crystal  system  functional  result
first intermediate in the aqueous cleavage of the Ta-O bond of TaO(OH)2-OTaO(OH)2 (a cluster model of Ta2O5) by H2O2 (keeping its O-O bond)  3 further explicit waters, etchant at 1 mol/L, a path on which the metal first binds the new group; at this point: with the bond whole and a new group other than water on the metal  ωB97M-V/SMD//B3LYP-D4  Wiberg bond order (WBO) of the tantalum–oxygen bond to the leaving group 1.01; central Ta atomic charge (IAO) 1.98 e; intrinsic atomic orbital (IAO) charge of the departing oxygen -0.80 e
intermediate 2 of the TaO(OH)2-OTaO(OH)2 + HF2⁻ reaction in water (Ta–O scission, cluster model of Ta2O5)  3 further explicit waters, etchant at 1 mol/L, a path on which the metal first binds the new group; at this point: with the bond whole and a new group other than water on the metal  ωB97M-V/SMD//B3LYP-D4  Wiberg bond order (WBO) of the tantalum–oxygen bond to the leaving group 1.01; central Ta atomic charge (IAO) 2.04 e; intrinsic atomic orbital (IAO) charge of the departing oxygen -0.81 e
2nd TS of Ta-O scission in Ta2O5 wet etching (etchant H3PO4, water solvent, cluster model TaO(OH)2-OTaO(OH)2)  3 further explicit waters, etchant at 1 mol/L, a path on which the metal first binds the new group; at this point: 2 H transfers  ωB97M-V/SMD//B3LYP-D4  Wiberg bond order (WBO) of the tantalum–oxygen bond to the leaving group 0.55; central Ta atomic charge (IAO) 1.95 e; intrinsic atomic orbital (IAO) charge of the departing oxygen -0.83 e
TS1 for Ta-O cleavage of TaO(OH)2-OTaO(OH)2 (Ta2O5 cluster model) by aqueous F⁻  3 further explicit waters, etchant at 1 mol/L, a path on which the metal first binds the new group; at this point: Ta-F forms  ωB97M-V/SMD//B3LYP-D4  Wiberg bond order (WBO) of the tantalum–oxygen bond to the leaving group 0.86; central Ta atomic charge (IAO) 1.89 e; intrinsic atomic orbital (IAO) charge of the departing oxygen -0.86 e; Ta-F Wiberg bond order (forming bond) 0.07
third intermediate in the aqueous cleavage of the Ta-O bond of TaO(OH)2-OTaO(OH)2 (a cluster model of Ta2O5) by HF2⁻  3 further explicit waters, etchant at 1 mol/L, a path on which the metal first binds the new group; at this point: with the bond whole and a new group other than water on the metal  ωB97M-V/SMD//B3LYP-D4  Wiberg bond order (WBO) of the tantalum–oxygen bond to the leaving group 0.46; central Ta atomic charge (IAO) 2.06 e; intrinsic atomic orbital (IAO) charge of the departing oxygen -0.82 e
the first transition state in the aqueous cleavage of the Ta-O bond of TaO(OH)2-OTaO(OH)2 (a cluster model of Ta2O5) by HCl  3 further explicit waters, etchant at 1 mol/L, its parts already together, a path on which the metal first binds the new group; at this point: Ta-Cl forms  ωB97M-V/SMD//B3LYP-D4  Wiberg bond order (WBO) of the tantalum–oxygen bond to the leaving group 0.51; central Ta atomic charge (IAO) 1.94 e; intrinsic atomic orbital (IAO) charge of the departing oxygen -0.81 e; Ta-Cl Wiberg bond order (forming bond) 0.06
the second intermediate in the aqueous cleavage of the Ta-O bond of TaO(OH)2-OTaO(OH)2 (a cluster model of Ta2O5) by acetic acid  3 further explicit waters, etchant at 1 mol/L, a path on which the metal first binds the new group; at this point: with the bond whole and a new group other than water on the metal  ωB97M-V/SMD//B3LYP-D4  Wiberg bond order (WBO) of the tantalum–oxygen bond to the leaving group 0.41; central Ta atomic charge (IAO) 1.99 e; intrinsic atomic orbital (IAO) charge of the departing oxygen -0.81 e
the fifth intermediate in the aqueous cleavage of the Ta-O bond of TaO(OH)2-OTaO(OH)2 (a cluster model of Ta2O5) by two HF  3 further explicit waters, etchant at 1 mol/L, its parts already together, a path on which the metal first binds the new group; at this point: with the bond whole and a new group other than water on the metal  ωB97M-V/SMD//B3LYP-D4  Wiberg bond order (WBO) of the tantalum–oxygen bond to the leaving group 0.12; central Ta atomic charge (IAO) 1.99 e; intrinsic atomic orbital (IAO) charge of the departing oxygen -0.70 e
second transition state in the aqueous cleavage of the Ta-O bond of TaO(OH)2-OTaO(OH)2 (a cluster model of Ta2O5) by two HF  3 further explicit waters, etchant at 1 mol/L, its parts already together, a path on which the metal first binds the new group; at this point: Ta-F forms  ωB97M-V/SMD//B3LYP-D4  Wiberg bond order (WBO) of the tantalum–oxygen bond to the leaving group 0.70; central Ta atomic charge (IAO) 1.98 e; intrinsic atomic orbital (IAO) charge of the departing oxygen -0.81 e; Ta-F Wiberg bond order (forming bond) 0.04
second transition state in the aqueous cleavage of the Ta-O bond of TaO(OH)2-OTaO(OH)2 (a cluster model of Ta2O5) by H2O2 (keeping its O-O bond)  3 further explicit waters, etchant at 1 mol/L, a path on which the metal first binds the new group; at this point: H transfer  ωB97M-V/SMD//B3LYP-D4  Wiberg bond order (WBO) of the tantalum–oxygen bond to the leaving group 0.95; central Ta atomic charge (IAO) 1.98 e; intrinsic atomic orbital (IAO) charge of the departing oxygen -0.81 e
third intermediate in the aqueous cleavage of the Ta-O bond of TaO(OH)2-OTaO(OH)2 (a cluster model of Ta2O5) by H2O2 (keeping its O-O bond)  3 further explicit waters, etchant at 1 mol/L, a path on which the metal first binds the new group; at this point: with the bond whole and a new group other than water on the metal  ωB97M-V/SMD//B3LYP-D4  Wiberg bond order (WBO) of the tantalum–oxygen bond to the leaving group 0.74; central Ta atomic charge (IAO) 2.00 e; intrinsic atomic orbital (IAO) charge of the departing oxygen -0.81 e
second transition state for Ta–O bond cleavage in the Ta2O5 cluster model TaO(OH)2-OTaO(OH)2 by HF and H3O⁺ in aqueous solution  3 further explicit waters, etchant at 1 mol/L, its parts already together, a path on which the metal first binds the new group; at this point: 2 H transfers  ωB97M-V/SMD//B3LYP-D4  Wiberg bond order (WBO) of the tantalum–oxygen bond to the leaving group 0.65; central Ta atomic charge (IAO) 2.06 e; intrinsic atomic orbital (IAO) charge of the departing oxygen -0.84 e